1. wurtzite GaN (P63mc), Mg on Ga's site next to Mn on Ga's site, charge +1, spin 1, about Cs symmetry, nucleus: N with 1 Mn at 1.76 Å, 2 Ga at 2.02 Å and 1 Mg at 2.14 Å, 1.76 Å from the atom with the most spin: PBEsol on HSE06 geometries isotropic ¹⁴N hyperfine coupling a -1.23 MHz, axial ¹⁴N hyperfine coupling b (A∥ = a + 2b) -1.57 MHz, net spin on the atom (in its Voronoi cell) 0.046 electrons